First-principles data

Compound  System  Method  Remark  Result
free-standing h-BN monolayer with one B vacancy and one Si atom on its surface  -  transition-state theory on rev-vdW-DF2 on r2SCAN+rVV10 geometries  not checked against measurements; only between two bound sites, not for getting free; leaving the opening costs more; rough, by a factor of ten or more; no tunnelling  log10 of the jump frequency in s⁻¹ from the landing site over the through-membrane barrier at 25 °C -22.8; log10 of the jump frequency in s⁻¹ from the landing site over the through-membrane barrier at 400 °C -2.9
amorphous In-Ga-Zn oxide (In:Ga:Zn = 1:3:6)  O atom (bonded to 1 Ga and 2 Zn; 2.71 Å from the defect) at an O vacancy with one H 3.6 Å away (charge -1; as H on metal; the missing O was bonded to 4 Zn; the metals nearest to the vacant site are Zn at 1.6 Å, In at 1.6 Å, Zn at 1.9 Å, Zn at 3.3 Å and Zn at 3.5 Å)  LAK on r2SCAN geometries  such values missed their lab check; a learned potential made the glass; metals trap two of the electrons, and in HSE06 such forms are almost never as stable as charge +1  ¹⁷O quadrupolar coupling constant C_Q 3.96 MHz